Computed values

rVV10 predicts that orthorhombic ordered Bi2Te1.5S1.5 [Pmn2_1] (remark: doubtful) has a hole mass (harmonic mean over directions) of 0.579 m_e. LDA (VWN) predicts that trigonal La1 Li1 S1 Te1 [P3m1] has a hole mass (harmonic mean over directions) of 0.534 m_e.